crystal & symmetry & system & functional & remark & result \\
\hline
orthorhombic CaNbO3 & #62 & (012) face & r2SCAN & perhaps lowered by a distortion & surface energy σ 1.29 J/m² \\
Co9Ge4B2 & I-42m & (110) surface & r2SCAN & - & vacuum work function 4.84 eV \\
Au5Tl & P6/mmm & (10-10) surface & r2SCAN & - & surface energy σ 0.71 J/m² \\
monoclinic FeNi5 & #12 & - & PBEsol+DMFT at 600 K with a fixed double counting & - & DMFT magnetic-ion character of the band-edge states (lesser of the two edge values, 0 if there is no gap or a broad band defines it) 0.00 % \\